DFT results

1. surface obtained by adding 14.5 O atoms per nm² to bare Al(111), recoil ejection of O from the surface, single trajectory, topmost O bonded to 3 Al atoms of the slab and given 11.43 eV of kinetic energy along the outward normal, 0.83 nm² supercell, T = 0 K: r²SCAN molecular dynamics force pulling the O back (at 56.41 fs) 0.24 eV/Å